Computed values

With anisotropic Eliashberg theory in r2SCAN, we obtain for orthorhombic TbRe4Ge2 in Cmmm, #65 an anisotropic Eliashberg Tc (r2SCAN) of 6.6 K. Calculations on monoclinic Li3B4C4 in P2/m, #10 with anisotropic Eliashberg theory in r2SCAN yield an anisotropic Eliashberg Tc (r2SCAN) of 61.6 K. With anisotropic Eliashberg theory in r2SCAN, we obtain for monoclinic Ti2MoC2 in C2/m, #12 an anisotropic Eliashberg Tc (r2SCAN) of 2.4 K. When PdTe2 (P-3m1) is measured, the superconducting temperature is 1.7 K. Calculations on PdTe2 in Pa-3 with anisotropic Eliashberg theory in r2SCAN yield an anisotropic Eliashberg Tc (r2SCAN) of 5.3 K. With anisotropic Eliashberg theory in r2SCAN, we obtain for InSnBi in I41md an anisotropic Eliashberg Tc (r2SCAN) of 4.6 K. With anisotropic Eliashberg theory in r2SCAN, we obtain for La5Ni2Al3 in Cmcm an anisotropic Eliashberg Tc (r2SCAN) of 4.7 K. With anisotropic Eliashberg theory in r2SCAN, we obtain for rhombohedral Hf2Be2C3 in R-3m, #166 an anisotropic Eliashberg Tc (r2SCAN) of 0.0 K. Calculations on monoclinic Sc6N5 in C2/m, #12 with anisotropic Eliashberg theory in r2SCAN yield an anisotropic Eliashberg Tc (r2SCAN) of 0.0 K. With anisotropic Eliashberg theory in r2SCAN, we obtain for trigonal Be3AlTi4N7 in P3m1, #156 an anisotropic Eliashberg Tc (r2SCAN) of 6.8 K. With anisotropic Eliashberg theory in r2SCAN, we obtain for Cu5HgSn2Te4Se4 in P2 an anisotropic Eliashberg Tc (r2SCAN) of 0.0 K. With anisotropic Eliashberg theory in r2SCAN, we obtain for hexagonal Zr2Mo2GeC3 in P63/mmc, #194 an anisotropic Eliashberg Tc (r2SCAN) of 26.9 K. With anisotropic Eliashberg theory in r2SCAN, we obtain for orthorhombic Tb2Al in Pnma, #62 an anisotropic Eliashberg Tc (r2SCAN) of 1.4 K.